{"formula": "Zr2ReCo3", "sg": "P63/mmc", "xc": "DFT (r2SCAN)", "ρ [g cm⁻³]": 10.21, "cohesion energy [eV per atom]": 5.76, "electronic DOS g(E_F) [per eV per atom]": 0.847}